Formula  System  Functional  Remark  Highest harmonic wavenumber of H [cm-1]  Bader charge of H [e]
an O vacancy holding one H in amorphous In-Ga-Zn oxide (In:Ga:Zn = 10:1:1)  charge +1, with H bonded to Ga at 1.63 Å, In at 2.33 Å, and 2.79 Å from the nearest O  r2SCAN  a learned potential made the glass; this method's wavenumbers just missed their lab check  1562  -0.46
interstitial H in amorphous In-Ga-Zn oxide (In:Ga:Zn = 5:1:3)  charge -1, with H bonded to Zn at 1.71 Å, In at 2.27 Å, In at 2.38 Å, and 2.60 Å from the nearest O  r2SCAN  a learned potential made the glass; this method's wavenumbers just missed their lab check  1288  -0.49
interstitial H in amorphous Ga-Zn oxide (Ga:Zn = 1:5)  charge -1, with H bonded to Zn at 1.62 Å, Zn at 1.73 Å, and 2.53 Å from the nearest O  r2SCAN  a learned potential made the glass; this method's wavenumbers just missed their lab check  1546  -0.39
a-In-Ga-Zn-O (In:Ga:Zn = 1:3:6) containing an H_i defect  charge -1, H coordinated by Zn at 1.71 Å and In at 1.84 Å, nearest-neighbour O of H at 2.43 Å  r2SCAN  a learned potential made the glass; this method's wavenumbers just missed their lab check  1643  -0.43
H_i in amorphous InGaZnO4 with a low mass density of 4.75 g/cm³  charge -1, H coordinated by Ga at 1.61 Å and In at 2.21 Å, nearest-neighbour O of H at 2.68 Å  r2SCAN  a learned potential made the glass; this method's wavenumbers just missed their lab check  1720  -0.44
a-In-Ga-Zn-O (In:Ga:Zn = 3:2:1) containing an H_i defect  charge -1, H coordinated by Ga at 1.81 Å and In at 1.95 Å, nearest-neighbour O of H at 2.40 Å  r2SCAN  a learned potential made the glass; this method's wavenumbers just missed their lab check  1457  -0.51
interstitial hydrogen in amorphous gallium zinc oxide (Ga:Zn = 2:1)  -1 charge state, H–Zn bond lengths 1.72 Å and 1.73 Å, shortest H···O distance 2.65 Å  r2SCAN  a learned potential made the glass; this method's wavenumbers just missed their lab check  1403  -0.46
H_O (one H on an O site) in amorphous In-Ga-Zn oxide with In:Ga:Zn = 1:3:2  H attached to Ga at a distance of 1.53 Å, q = -1, no O closer to H than the one at 2.35 Å  r2SCAN  a learned potential made the glass; this method's wavenumbers just missed their lab check  2038  -0.36
an O vacancy holding one H in amorphous In-Zn oxide (In:Zn = 1:5)  charge +1, with H bonded to Zn at 1.69 Å, Zn at 1.72 Å, and 2.87 Å from the nearest O  r2SCAN  a learned potential made the glass; this method's wavenumbers just missed their lab check  1421  -0.45
a-In-Ga-Zn-O (In:Ga:Zn = 2:1:2) containing an H_i defect  -1 charge state, H–In bond lengths 1.81 Å and 2.00 Å, shortest H···O distance 2.43 Å  r2SCAN  a learned potential made the glass; this method's wavenumbers just missed their lab check  1515  -0.43
H-occupied O vacancy in amorphous In-Ga oxide with In:Ga = 3:1  defect of charge +1, H–Ga/In/In bond distances 1.81/1.96/2.23 Å, distance from H to the closest O atom 2.44 Å  r2SCAN  a learned potential made the glass; this method's wavenumbers just missed their lab check  1251  -0.50
a-In-Ga-Zn-O (In:Ga:Zn = 5:1:6) containing an H_i defect  charge -1, with H bonded to Zn at 1.68 Å, In at 1.87 Å, Zn at 2.23 Å, and 2.57 Å from the nearest O  r2SCAN  a learned potential made the glass; this method's wavenumbers just missed their lab check  1628  -0.45
interstitial hydrogen in amorphous In2O3  -1 charge state, H–In bond lengths 1.83 Å and 2.23 Å, shortest H···O distance 2.67 Å  r2SCAN  a learned potential made the glass; this method's wavenumbers just missed their lab check  1420  -0.45
a-In-Ga-Zn-O (In:Ga:Zn = 3:1:1) containing an H_i defect  charge -1, H coordinated by In at 1.79 Å and Ga at 1.84 Å, nearest-neighbour O of H at 2.37 Å  r2SCAN  a learned potential made the glass; this method's wavenumbers just missed their lab check  1593  -0.41
H_O (one H on an O site) in amorphous In-Ga-Zn oxide with In:Ga:Zn = 2:3:1  H attached to Ga at a distance of 1.63 Å, q = +1, no O closer to H than the one at 2.54 Å  r2SCAN  a learned potential made the glass; this method's wavenumbers just missed their lab check  1590  -0.46
interstitial H in amorphous In-Ga oxide (In:Ga = 1:5)  charge -1, with H bonded to Ga at 1.55 Å, and 2.62 Å from the nearest O  r2SCAN  a learned potential made the glass; this method's wavenumbers just missed their lab check  1989  -0.39